Ti$_{12}$C$_3$ON$_2$ (space group Cmm2) by r2SCAN (remark: doubtful: the cell and its end members may not have kept one structure) → ΔE$_{mix}$ vs. P42/mnm Ti$_6$C$_2$N and P42/mnm Ti$_6$O$_2$N -14.50 meV atom⁻¹
La$_2$Pd$_2$Zn (space group C2/m) by HSE06 → average volume per atom 23 A^3/atom
TaNbSi$_2$P$_2$ (space group P4mm) by HSEsol → electronic density of states near the Fermi level (within about 0.4 eV) 0.180 states/eV per atom
SrCa$_2$Te$_3$ (space group Immm), (010) face, 6.4 Å film by r2SCAN → surface formation energy 0.3 J/m^2
Ti2VSi3 (space group Amm2), (010) surface, 5.6 Å film by LDA (remark: doubtful: it includes the strain energy of another functional's geometry) → surface formation energy 2.4 J/m^2
Pd$_6$InBi$_2$, (10$\bar{1}$0)-cut slab, about 13 Å thick (on the ordered crystal's own axes) by HSE06 → electronic density of states near the Fermi level (within about 0.2 eV) 0.234 states/eV per atom
CaLaZnIn (space group F$\bar{4}$3m), Pb dopant on an In site (PbIn), 1 in 8 by mTASK → electronic density of states near the Fermi level (within about 0.4 eV) 0.434 states/eV per atom
Cd8SSe2Te5 (space group Pmm2), Sb substituting for Te (site 1 of 3), 1 in 10 by r2SCAN → lattice parameter a 4.455 Å, lattice constant b 18.11 Å, c 6.387 Å, ⟨d$_{NN}$⟩ (dopant site, 4-fold coordination) 2.764 Å, ΔV/V (per-atom volumes) -0.204 %
Na2ScCrO4 (space group P2/m), neutral O vacancy (3-fold site), 32-atom cell by SCAN → net μ$_{spin}$ per cell 12 μB, largest on-site spin moment 2.912 μB
Co$_6$Cu (space group C2/m), Ru dopant on a Co site (RuCo) (next to 10 Co and 2 Cu), 1 in 30 by PBEsol → energy of substitution 0.7 eV
dicesium uranium hexabromide (space group Fm$\bar{3}$m), (111) face, 12.7 Å film by r2SCAN (remark: doubtful: it includes the strain energy of another functional's geometry) → surface formation energy -0.1 J/m^2
Zn$_3$S$_2$Se (space group P31m), Sb dopant on a Zn site (SbZn) (next to 4 S), 16.7% Sb by r2SCAN → lattice parameter a 6.899 Å, c 6.577 Å, ΔV/V (per-atom volumes) 9.654 %